Calculated properties

## SrSb2Te6Se4 (C2221)
HSEsol results
computed bandgap energy: 1.03 eV

## tetragonal AlIn4 (#87)
r2SCAN+rVV10 results
unscreened plasma frequency along a: 9.88 eV
ω_p,b: 9.88 eV
ω_p,c: 10.16 eV
max. eigenvalue of the ω_p tensor: 10.16 eV

## orthorhombic AgAu4Rb (#65)
DFT-r2SCAN results
ρ: 12.27 g/cm^3
decomposition energy (negative if stable): 15 meV per atom
cohesive energy: 3.06 eV/atom
N(E_F): 0.23 per eV per atom

## Pb10Hf3Sn7O30 (R3)
DFT-HSE06 results
computed bandgap energy: 3.35 eV